Calculated properties

DFT-HSE06 run on GaAl7N8 (Cm), Na on Ga's site, an ordered alloy (remark: this charge state isn't settled) finished: nearest-neighbor Na-N distance (charge state +1) = 2.18 angstrom, Na off-site displacement, q = +1 = 0.08 angstrom, nearest-neighbor Na-N distance (charge state -1) = 2.15 angstrom, Na off-site displacement, q = -1 = 0.03 angstrom, nearest-neighbor Na-N distance (charge state -2) = 2.16 angstrom, Na off-site displacement, q = -2 = 0.01 angstrom